Computed values

SrSO3 (No. 11); DFT (PBE); computed bandgap: 4.4 eV
ScAlIn2N4 (No. 10), m/n superlattice, m = 1, n = 1; HSEsol; computed bandgap: 1.8 eV
HgZnSiSe2S2 (P-4), 2 + 2 superlattice; PET-OMAD-S (machine-learned potential); shear modulus (VRH average): 20.36 GPa; E_VRH: 52.02 GPa; Poisson's ratio (Voigt–Reuss–Hill average): 0.278; longitudinal wave velocity of the polycrystalline aggregate: 3.495 km/s; polycrystalline transverse sound velocity: 1.938 km/s; ΘD (elastic): 227.4 K
Ba2F2BrCl (No. 99), m/n superlattice, m = 1, n = 1; PBE+SOC; mean atomic volume: 25 Å³ per atom
BaEuCoAgAs2 (No. 25), m/n superlattice, m = 1, n = 1; MACE-MPA-0 (machine-learned potential); mean atomic volume: 25 Å³ per atom
In2SeS, free-standing 2D crystal, parallel bilayer, S-on-Se stacking; PBE+D3(BJ); adhesion energy between the two layers: 0.187 J m⁻²
YNiO3 (No. 194); DFT-LDA; ρ: 5.704 g/cm3; mean nearest-neighbor separation: 1.916 Å; a-axis lattice constant: 3.459 Å; lattice constant c: 10.99 Å; average nearest-neighbor distance around Ni (CN = 5): 1.914 Å
CoO2, sheet, two layers, parallel, O over O; DFT-LDA; net magnetic moment μ: 0.3 μ_B/atom
Mg4SiGe (P4/mmm), 1 + 1 superlattice; DFT (PBE) (remark: doubtful: the gap is so narrow that the bands may be crossed or inverted); computed bandgap: 0.1 eV
TaNbN2 (No. 44), m/n superlattice, m = 1, n = 1; DFT (PBEsol); mean atomic volume: 11 Å³ per atom
SnSe2, free-standing 2D crystal, bilayer, parallel stacking, Se above subsurface Se; r2SCAN meta-GGA; valence band maximum below the vacuum level: 6.3 eV
half-Heusler GdPtBi; HSEsol; computed bandgap: 0.0 eV
HgZnSSe (No. 160); r2SCAN+SOC (remark: doubtful: it includes the strain energy of another functional's geometry); formation enthalpy: -0.6 eV/atom
Zr2NiPtGe2 (P-4m2), 2 + 2 superlattice; DFT (PBEsol); ρ: 9.003 g/cm3; mean nearest-neighbor separation: 2.574 Å; a-axis lattice constant: 4.215 Å; lattice constant c: 12.07 Å; average nearest-neighbor distance around Pt (CN = 8): 2.637 Å; average nearest-neighbor distance around Ni (CN = 8): 2.549 Å
Mg2Zn2S3Se (Cm), 2 + 2 superlattice; DFT (PBE); directional harmonic mean hole mass ⟨1/mh*⟩⁻¹: 0.485 m_0
CoNiSi2Ge2 (R3m), 4 + 4 superlattice; DFT (PBEsol); ρ: 6.432 g/cm3; mean nearest-neighbor separation: 2.344 Å; a-axis lattice constant: 3.858 Å; lattice constant c: 38.34 Å; average nearest-neighbor distance around Si (CN = 4): 2.351 Å; average nearest-neighbor distance around Ge (CN = 4): 2.398 Å
ZrTe2, free-standing 2D crystal; optB88-vdW; computed bandgap: 0.0 eV
HfZrCN (No. 156); DFT (PBEsol); density of electronic states g(E) within roughly 0.4 eV on either side of the Fermi level: 0.321 states/eV per atom
TiSe2, sheet; PBE+D3(BJ); density of electronic states g(E) within roughly 0.2 eV on either side of the Fermi level: 0.304 states/eV per atom
HfSnCl8 (No. 2), m/n superlattice, m = 2, n = 2; r2SCAN meta-GGA (remark: doubtful: it includes the strain energy of another functional's geometry); formation enthalpy: -1.6 eV/atom
TaC (P-62m); LAK; computed bandgap: 0.0 eV
Al2AsP (P-4m2), 2 + 2 superlattice; GFN1-xTB (tight binding); mean atomic volume: 21 Å³ per atom
MgCdO2 (No. 123); DFT (PBEsol); ρ: 6.043 g/cm3; mean nearest-neighbor separation: 2.262 Å; a-axis lattice constant: 3.201 Å; lattice constant c: 4.525 Å; average nearest-neighbor distance around Mg (CN = 6): 2.263 Å
InGaAl2P4 (No. 160), m/n superlattice, m = 1, n = 1; SevenNet-l3i5 (machine-learned potential); mean atomic volume: 22 Å³ per atom